r²SCAN predicts that tau-Zr(HPO4)2 has an electrons per atom (filled shells, Zr 4d) of 1.7, a band centre from the valence band top (filled shells, Zr 4d) of -3.88 eV, an electrons per atom (filled shells, H 1s) of 0.3, a band centre from the valence band top (filled shells, H 1s) of -7.50 eV, an electrons per atom (filled shells, P 3p) of 1.1 and a band centre from the valence band top (filled shells, P 3p) of -5.13 eV.
r²SCAN gives SrPd4GaSn2 in R-3m, rhombohedral an electrons per atom (filled shells, Pd 4d) of 9.4, a band centre from the Fermi level (filled shells, Pd 4d) of -3.29 eV, an electrons per atom (filled shells, Ga 4s) of 1.2, a band centre from the Fermi level (filled shells, Ga 4s) of -7.20 eV, an electrons per atom (filled shells, Ga 4p) of 2.1 and a band centre from the Fermi level (filled shells, Ga 4p) of -4.17 eV.
r²SCAN predicts that Ti6CrBi2 in P-62m, hexagonal has an electrons per atom (filled shells, Ti 3d) of 2.9, a band centre from the Fermi level (filled shells, Ti 3d) of -1.48 eV, an electrons per atom (filled shells, Cr 3d) of 5.2, a band centre from the Fermi level (filled shells, Cr 3d) of -2.10 eV, an electrons per atom (filled shells, Bi 6s) of 1.7 and a band centre from the Fermi level (filled shells, Bi 6s) of -11.99 eV.
r²SCAN gives Pd15In4Bi in P4/mmm, tetragonal an electrons per atom (filled shells, Pd 4d) of 9.4, a band centre from the Fermi level (filled shells, Pd 4d) of -2.51 eV, an electrons per atom (filled shells, In 5s) of 1.1, a band centre from the Fermi level (filled shells, In 5s) of -5.93 eV, an electrons per atom (filled shells, In 5p) of 1.9 and a band centre from the Fermi level (filled shells, In 5p) of -3.62 eV.